First-principles data

Q: What does DFT-HSE06 give for the W interstitial (W_i) in monoclinic hafnium oxide (total magnetization (μB): 1 for q = -3, 0 for q = -4) (remark: one charge is never the lowest (negative U); the host also self-traps holes; such values missed their lab check)?
A: The luminescence band width at 0 K for capture of a hole by the defect with charge -4 is 0.38 eV.

Task: estimate the rev-vdW-DF2 result for atomic O on the Al-terminated γ-TiAl(110) surface (indices of the four-atom cell, the most weakly bound atom of an adsorbed layer of 10.2 O atoms/nm² (7 per cell), with the others left on the surface, most stable site).
Answer: O local vibrational mode (LVM) frequency, lowest of three, host frozen 349 cm-1, O vibrational frequency (second highest of three modes, frozen lattice) 350 cm-1 and O local vibrational mode (LVM) frequency, highest of three, host frozen 497 cm-1

Q: What does DFT-HSE06 give for La on Zr's site next to interstitial H in ZrSiO4 (space group I41/amd) (charge -1, spin 1/2, about C1 symmetry, nucleus: O with 1 H at 0.99 Å, 1 Si at 1.68 Å, 1 Zr at 2.36 Å and 1 La at 2.57 Å, 2.36 Å from the atom with the most spin) (remark: this charge is never the stable one)?
A: The principal component of A(¹⁷O) with the smallest absolute value is 4.39 MHz, the ¹⁷O principal hyperfine coupling constant (middle by magnitude) is 6.42 MHz, the principal component of A(¹⁷O) with the largest absolute value is 6.70 MHz and the core spin-polarisation contribution to A_iso(¹⁷O) is -0.19 MHz.

Task: estimate the HSE06 on r2SCAN geometries result for a Zn atom (neighbours O at 1.92, 1.93 and 1.95 Å; H at 1.68 Å; nearest metal In at 2.99 Å; 1.68 Å from the defect) at an O vacancy holding two H (charge 0; as two H on metals; the missing O was bonded to 2 In and 1 Zn; nearest metals Zn at 1.8 Å, In at 1.9 Å, In at 2.4 Å, In at 3.1 Å and Zn at 3.6 Å) in amorphous In-Zn-O with In:Zn = 1:2 (remark: such values missed their lab check; a learned potential made the glass).
Answer: ⁶⁷Zn quadrupolar coupling constant C_Q 15.1 MHz and electric-field-gradient (EFG) asymmetry η 0.76